Q: What does N12 give for ordered Sr0.5Ca0.5Sn3 (space group R-3m)?
A: The D(E) averaged from about 0.4 eV below to about 0.4 eV above EF is 0.455 states/eV per atom.

Task: estimate the PBEsol result for Fe substituting for Co in Ti2MnRh2CoAl2 (space group P-4m2) (1 in 4) (remark: doubtful: the average over energy may be far from the value at the Fermi level itself, and can even change the other way).
Answer: D(E) averaged from about 0.4 eV below to about 0.4 eV above EF 0.703 states/eV per atom